Calculated properties

When La(SeO3)F (P2_1/c) is calculated with r²SCAN, the 44 component of the elastic stiffness tensor in Voigt notation is 34.0 GPa, the 55 component of the elastic stiffness tensor in Voigt notation is 24.6 GPa, the 66 component of the elastic stiffness tensor in Voigt notation is 14.1 GPa, the 15 component of the elastic stiffness tensor in Voigt notation is -3.6 GPa, the 25 component of the elastic stiffness tensor in Voigt notation is -10.3 GPa and the 35 component of the elastic stiffness tensor in Voigt notation is -7.4 GPa. We ran r2SCAN shifted to the HSE06 gap on jeremejevite Al6(BO3)5F3 and found that its photon energy hν at the 1 per micron onset of direct absorption is 8.69 eV, its calculated offset of the absorption onset above the band gap is 0.47 eV, its photon energy hν at the 10 per micron onset of direct absorption is 9.23 eV, its α_dir(589 nm) is 0.00 per μm and its photovoltaic efficiency limit of a 0.5 μm film from direct optical transitions is 0.0 %. When Yb2Te4O11 (C2/c) is calculated with r²SCAN, the absolute local spin moment on Yb including SOC is 0.86 μB and the net spin magnetisation including spin-orbit coupling is 1.83 μB per formula unit. When NaAuSe2 (P2_1/c) is calculated with r2SCAN+SOC, the spin splitting of the valence band is 0.00 meV, the valence-band linear Rashba/Dresselhaus spin-splitting coefficient is 0.00 eV Å, the spin-orbit-induced spin splitting in the conduction band is 0.00 meV and the SOC-induced spin-splitting parameter α (conduction band) is 0.00 eV Å.